| Compound | Case | Functional | Remark | Principal ¹⁷⁷Hf hyperfine value (smallest in size) [MHz] | Principal ¹⁷⁷Hf hyperfine value (middle in size) [MHz] | Principal ¹⁷⁷Hf hyperfine value (largest in size) [MHz] |
|---|---|---|---|---|---|---|
| monoclinic hafnium dioxide | Ru in an interstitial position (Ru_i), charge -1, spin 1/2, about C1 symmetry, nucleus: Hf with 7 O at 2.11 to 2.29 Å and 1 Ru at 2.72 Å, 2.72 Å from the atom with the most spin | DFT-HSE06 | hardly checked against measurements for such a metal; this charge is never the stable one; the isotropic part lacks core polarization | -6.33 | -6.60 | -7.93 |